Simulation summary

Calculations on copper titanium oxide (Cu$_2$TiO$_3$) (Pmmn) with r2SCAN+U+rVV10 yield a calculated energy gap of 0.92 eV. Calculations on InGaSe3S2 (P1) with r2SCAN+rVV10 yield a D$_{calc}$ of 4.59 g cm⁻³ and a crystal binding energy relative to isolated atoms of 3.31 eV per atom. Calculations on C14 Laves phase TmRe$_2$ with r2SCAN meta-GGA yield a D$_{calc}$ of 16.56 g cm⁻³, an energy relative to competing phases of -236 meV per atom and a Fermi-level density of states of 0.66 per eV per atom. Calculations on Ni3Pt3Rh4Ir2O18 (P3) with r2SCAN+U yield a D$_{calc}$ of 9.62 g cm⁻³ and an energy relative to competing phases of 118 meV per atom.